Mn$_{3}$Pt(30-31) slab (space group #194) | r2SCAN | γ$_{surf}$: 1.7 J/m2
titanium(III) sulfide(131) slab (space group #12) | r2SCAN | γ$_{surf}$: 0.5 J/m2
Cu$_{2}$SiSe$_{3}$(021) slab (space group #9) | r²SCAN+rVV10 (remark: may be polar) | γ$_{surf}$: 0.6 J/m2
Nd$_{2}$OsSi$_{2}$(20-1) slab (space group #12) | r²SCAN+rVV10 | γ$_{surf}$: 1.0 J/m2
NiCd$_{3}$(102) slab (space group #136), no spin | r2SCAN | γ$_{surf}$: 1.0 J/m2
Fe$_{5}$Sn$_{7}$(110) slab (space group #107) | r2SCAN | γ$_{surf}$: 0.8 J/m2
Fe3Ir2 (space group I4/mmm), (107) surface | r2SCAN | γ$_{surf}$: 2.5 J/m2
Zr2RuAl3 (space group P63/mmc), (10-10) surface | r2SCAN | γ$_{surf}$: 1.7 J/m2